amorphous SiO2 with 4.1 OH per nm², (1-ethyl-1,4-cyclohexadiene)(ethylbenzene)ruthenium adsorbed on a full inhibitor layer of (dimethylamino)trimethylsilane (bound by SiMe3(NMe2) + H* → SiC3H9* + C2H7N; 2.8 per nm²), less one molecule per cell,, 1.45 nm² cell by optB88-vdW//r²SCAN+rVV10 (remark: not checked against measurements; one patch of a glass that a learned potential made; the slab has a lower form) => molecular adsorption energy (negative if bound) -1.15 eV